Q: What does r²SCAN on HSE06 geometries give for W on Si's site in 4H-SiC [P63mc] (4H polytype, charge -1, spin 3/2, on the hexagonal site of Si, about C3v symmetry)?
A: The net spin on all the C atoms is 0.62 electrons, the net spin on all the Si atoms is 0.80 electrons and the net spin on all the W atoms is 1.59 electrons.